Calculated properties

BEEF-vdW on rescaled rev-vdW-DF2 geometries predicts that In_Ti defect at a depth of 2.8 Å in Si/Ti-terminated C54-TiSi2(131) (lattice parameters a < b < c) (remark: the same calculation in rev-vdW-DF2 missed its lab check on pure metals) has a substitution energy (In taken from gaseous InH3 minus 3/2 H2, Ti returned to solid Ti) of 2.11 eV and a segregation energy (from the like site 4.6 Å deep, negative if this site is favored) of 0.17 eV.